Simulation summary

As4Co3Ni3P2 (Cm, No. 8), Co_P^{0} (next to 3 Co and 2 Ni), 24-atom supercell, referenced to the pure elements by DFT (PBEsol) -> formation enthalpy 2.36 eV